Calculated properties

r²SCAN with independent particles and r²SCAN's gap, where absorption reaches 1 per μm predicts that zinc-blende CuCl (using the r²SCAN-relaxed structure) has a calculated optical band gap of 1.03 eV. Experiment gives it a band gap of 3.43 eV (zincblende, 4.2 K, direct).